Simulation summary

With the learned potential PET-MAD (on structures that it relaxed and DFT didn't), we obtain for F<sub>5</sub>K<sub>2</sub>Sb (Cmcm) (ion: K, by: vacancy) a K vacancy migration barrier from a machine-learned potential of 0.52 eV and a MLIP migration energy for three-dimensional vacancy-mediated K diffusion of 1.09 eV.